DFT results

Compound; Space group; Theory; Mixing enthalpy with respect to Cm ZnCd4Se2Te3 and Cm ZnCd4S2Te3 [meV per atom]
monoclinic ZnCd4SeSTe3; Cm; GGA-PBEsol; 4.402